Formula & System & Theory & Remark & Result \\
\hline
a free-standing (112) film of 8 cation layers cut from tetragonal (P42/nmc) HfO2 & indexed on a 3.6 × 3.6 × 5.2 Å cell, with 3 × (O replaced by NH) on each face per 36 Å² cell & r2SCAN+rVV10 & the same calculation in HSE06 missed its lab check; sensitive to the arrangement of H; the k-mesh can miss a band edge & IP (bulk VBM, average of both sides) 5.51 eV \\
a free-standing (001) film of 4 cation layers cut from monoclinic (P21/c) ZrO2 & bare & HSE06 on r2SCAN+rVV10 geometries & this method missed its lab check; the k-mesh can miss a band edge & IP (bulk VBM, average of both sides) 8.36 eV \\
free-standing Hf$_{0.5}$Zr$_{0.5}$O$_{2}$ slab (parent phase: polar orthorhombic Pca21, orientation: (101), cation layers: 8) & polar axis c, Hf and Zr in alternate planes, with 2 H2O taken up on each face and 1 × (H⁺ taken off on the positive face and H⁺ added on the negative face) per 37 Å² cell & one-shot HSE06 on r2SCAN+rVV10 orbitals and geometries & this method missed its lab check; sensitive to the arrangement of H; the k-mesh can miss a band edge & E$_{vac}$ − E$_{VBM}$(bulk) at the positive polar surface 7.53 eV; bulk-referenced ionization potential of the negatively polarized surface 6.26 eV \\